tetragonal ordered PtTe₀.₂₅S₀.₇₅ (space group I4̄2m, No. 121) / PET-OMAD-S (machine-learned potential) / incompressibility 114 GPa
cubic Ag₂NaSb (space group Fm3̄m, No. 225) / SevenNet-l3i5 (machine-learned potential) / cell volume per atom 21.5 Å^3/atom